Computed values

## Pt5Al3 (Pbam), Ni substituting for Pt (next to 5 Al and 7 Pt), 1 in 20
optB88-vdW results
mean density of states in a window of roughly ±0.4 eV centred on EF: 0.301 states/eV per atom

## IrInO4 (P21/c), Cl substituting for O (next to 2 In and 1 Ir), 1 in 16
r2SCAN+rVV10 results
mean density of states in a window of roughly ±0.4 eV centred on EF: 0.445 states/eV per atom

## tetragonal FeMnAl2 (P4/mmm)
DFT-HSE06 results
mean density of states in a window of roughly ±0.4 eV centred on EF: 0.340 states/eV per atom
DOS spin polarization near EF: -25.53 %
maximum site-projected spin moment: 3.570 μB

## rhombohedral TiTaNb2C3 (R3m), neutral V_C center (site 3 of 3), 28-atom host supercell
MGGAC results
mean density of states in a window of roughly ±0.4 eV centred on EF: 0.336 states/eV per atom

## hexagonal TaMo3S6Se2 (P-6m2), neutral V_S center (site 2 of 3), 48-atom host supercell
HSE06+D3(BJ) results
mean density of states in a window of roughly ±0.4 eV centred on EF: 0.179 states/eV per atom

## La2Ir4RhGe3 (P-4m2)
DFT-PBEsol results
mean density of states in a window of roughly ±0.4 eV centred on EF: 0.585 states/eV per atom

## La3P2 (R-3m), neutral La vacancy (3-fold site), 35-atom cell
r2SCAN+SOC results
mean density of states in a window of roughly ±0.4 eV centred on EF: 0.799 states/eV per atom

## tetragonal Rh2PdSb (I4/mmm), neutral V_Sb center, 32-atom host supercell
DFT-PBEsol results
mean density of states in a window of roughly ±0.4 eV centred on EF: 1.089 states/eV per atom